compound & case & method & remark & Rh 3d5/2 BE (vs. EF, one-point calibration to experiment) [eV] & ΔEB(Rh 3d5/2) relative to the substrate line [eV] & initial-state part of BE(Rh 3d5/2) − BE(substrate Rh 3d5/2) [eV] & Rh 3d5/2 core-level shift from the substrate line (final-state part only) [eV] \\
\hline
bare Rh(111) & surface Rh atom (bonded to 9 Rh, and to O of the adsorbate; level with the adsorbate-free surface's top heavy atom; one of 3 alike) beside the adsorbed product of the step H2O → OH* + H* (H2O dissociates at a bond to H), coverage 1.01 per nm² & r²SCAN ΔSCF on r²SCAN+rVV10 geometries & the product may have lower forms & 306.93 & -0.29 & -0.33 & 0.04 \\